RPBE ΔSCF on r2SCAN+rVV10 geometries predicts that a surface Cu atom (bonded to 9 Cu, and to 3 O and Ru of the adsorbate; 0.2 Å below the adsorbate-free surface's top heavy atom) beside intact adsorbed RuO4 on bare Cu(111) (coverage 1.14 per nm²) (remark: its lab check passed, but had no case like this) has a core-level Cu 2p3/2 binding energy (from the Fermi level, calibrated to one measured line) of 932.44 eV and a core-level Cu 2p3/2 binding-energy shift (relative to the substrate's own line) of -0.37 eV.